Simulation summary

crystal	case	functional	remark	initial-state Zn 1s core-level binding energy shift relative to the Zn average in the defect-free film [eV]	initial-state Zn 1s core-level binding energy shift relative to the same atom in the defect-free structure [eV]
amorphous InGaZnO4 of low density (5.53 g/cm³)	Zn atom (bonded to 3 O and 1 H; to 3 O without the defect; 1.71 Å from the defect) at an O vacancy holding two H (charge 0; as two H on metals; the missing O was bonded to 1 Ga and 2 Zn; nearest metals Zn at 1.7 Å, Ga at 2.2 Å, Zn at 2.6 Å, Zn at 3.3 Å and Ga at 3.7 Å)	DFT-r2SCAN	not checked against measurements; a learned potential made the glass; includes a lasting rearrangement of the glass; with the core hole its sign may differ	0.06	-0.86
amorphous indium-zinc oxide (1:3 In:Zn)	Zn atom (bonded to 4 O; 3.94 Å from the defect) at an O vacancy (charge 0; the missing O was bonded to 3 In and 1 Zn; nearest metals In at 2.0 Å, In at 2.0 Å, In at 2.7 Å, Zn at 2.7 Å and Zn at 2.9 Å)	DFT-r2SCAN	not checked against measurements; a learned potential made the glass; it may ionize in a larger cell; with the core hole its sign may differ	0.07	-0.03
amorphous In-Ga-Zn oxide (In:Ga:Zn = 1:1:2)	Zn atom (bonded to 4 O; 3.74 Å from the defect) at interstitial H (charge +1; as a hydroxyl; nearest metals In at 2.5 Å, In at 2.6 Å, Zn at 2.7 Å, In at 2.8 Å and Zn at 2.8 Å)	DFT-r2SCAN	not checked against measurements; a learned potential made the glass; without the cell's charged background, about 0.2 eV higher per unit of positive charge; with the core hole its sign may differ	-0.21	0.10
non-crystalline In–Ga–Zn oxide with [In]:[Ga]:[Zn] = 4:2:3	Zn atom (bonded to 4 O; 3.19 Å from the defect) at an O vacancy holding one H (charge -1; as H on metal; the missing O was bonded to 2 In and 2 Zn; nearest metals Zn at 1.8 Å, Zn at 1.9 Å, In at 2.1 Å, In at 2.5 Å and Zn at 3.6 Å)	DFT-r2SCAN	not checked against measurements; a learned potential made the glass; it may ionize in a larger cell; metals trap two of the electrons, and in HSE06 such forms are almost never as stable as charge +1; without the cell's charged background, about 0.2 eV higher per unit of positive charge; with the core hole its sign may differ	0.05	0.21
non-crystalline In–Ga–Zn oxide with [In]:[Ga]:[Zn] = 1:1:4	Zn atom (bonded to 4 O; 3.59 Å from the defect) at an O vacancy (charge +2; the missing O was bonded to 1 Ga and 3 Zn; nearest metals Zn at 1.8 Å, Zn at 2.3 Å, Zn at 2.3 Å, Ga at 2.3 Å and Ga at 3.2 Å)	DFT-r2SCAN	not checked against measurements; a learned potential made the glass; includes a lasting rearrangement of the glass; without the cell's charged background, about 0.2 eV higher per unit of positive charge; with the core hole its sign may differ	-0.29	-0.14